Simulation summary

We ran BEEF-vdW on a slab cut parallel to the (110) plane of Ni4Zn (~12 Å thick ({210} of the parent cubic lattice)) and found that its net magnetic moment μ is 0.31 μ_B/atom.
We ran PBEsol+SOC on a slab cut parallel to the (001) plane of NiAu (~14 Å thick) and found that its net magnetic moment μ is 0.25 μ_B/atom.
When a Ti2NiAl3(10-10) slab (space group P63/mmc, no. 194) (13.2 Å slab) is calculated with HSE06, the net magnetic moment μ is 0.46 μ_B/atom.
When MgTm (space group Pm-3m, no. 221) is calculated with r2SCAN-L, the net magnetic moment μ is 0.71 μ_B/atom.
When the (001) surface of Ti6CoCu5 (space group C2/m) (12.6 Å film) is calculated with r²SCAN, the net magnetic moment μ is 0.54 μ_B/atom.
We ran v2-sregTM on Co2PtCu4 (space group P1, no. 1) and found that its net magnetic moment μ is 0.51 μ_B/atom.
When a FeCoSi(10-10) slab (space group P-62m, no. 189) (10.1 Å slab) is calculated with HISS (remark: doubtful: the run may have ended in a false, metastable or unconverged electronic or spin state), the net magnetic moment μ is 1.33 μ_B/atom.
When a Ba2RhNi(11-20) slab (space group R3m, no. 160) (8.5 Å slab) is calculated with HSE06, the net magnetic moment μ is 0.26 μ_B/atom.